Calculated properties

| Formula | Space group | System | Method | Remark | Result |
|---|---|---|---|---|---|
| monoclinic CaGeSiO₅ | C2/c | aluminum incorporated on the silicon sublattice | r2SCAN with HSE06 band edges | further charges may be stable | no. of unpaired e⁻ (charge 0) 1; no. of unpaired e⁻ (charge -1) 0.00 |
| Ag2CdSiTe4 | I-42m | Co on Cd's site | r2SCAN+rVV10 with HSE06 band edges | - | no. of unpaired e⁻ (charge +1) 4; no. of unpaired e⁻ (charge 0) 3; no. of unpaired e⁻ (charge -1) 2 |
| stannite Cu₂HgSiTe₄ | - | tellurium vacancy | r2SCAN+rVV10 with HSE06 band edges | - | no. of unpaired e⁻ (charge 0) 0.00; no. of unpaired e⁻ (charge -1) 1; no. of unpaired e⁻ (charge -2) 0.00 |
| tetragonal AgCuAl₂Se₄ | I-42m | copper-on-aluminum antisite | r2SCAN with HSE06 band edges | further charges may be stable | no. of unpaired e⁻ (charge 0) 2; no. of unpaired e⁻ (charge -1) 1; no. of unpaired e⁻ (charge -2) 0.00 |